Li2NbBiO6 (R3) was studied in DFT (LDA), where its harmonic average of the effective mass of holes over crystal directions equals 1.982 m0.

ordered Cd0.2Zn0.8Se (I-4m2) (sheared by +1.5% between the [110] and [001] axes) was studied in DFT-PBE, where its harmonic average of the effective mass of holes over crystal directions equals 0.207 m0, its strain-induced change in total energy equals 0.564 meV/atom and its σ_shear equals 0.481 GPa.

PbZrO3 (Amm2) was studied in GLLB-SC, where its harmonic average of the effective mass of holes over crystal directions equals 0.734 m0.

YGaN2 (R-3m) was studied in revPBE, where its harmonic average of the effective mass of holes over crystal directions equals 0.666 m0.